DFT results

HSE06 predicts that PdSeO4 (space group C2/c) has a theoretical minimum vertical gap between the valence and conduction bands of 3.47 eV and a bandgap calculated with spin–orbit coupling (SOC) of 3.23 eV.
HSE06 gives rhombohedral ULu6O12 a theoretical minimum vertical gap between the valence and conduction bands of 3.63 eV.
HSE06 predicts that AlCuP2S6 (space group P21/c, monoclinic) has a theoretical minimum vertical gap between the valence and conduction bands of 3.48 eV.
HSE06 predicts that SnTlRh3S2 (space group R-3m, rhombohedral) has a theoretical minimum vertical gap between the valence and conduction bands of 0.39 eV and a bandgap calculated with spin–orbit coupling (SOC) of 0.13 eV.